DFT results

* TaMn2B4 (Immm): DFT (r2SCAN) bulk modulus 262 GPa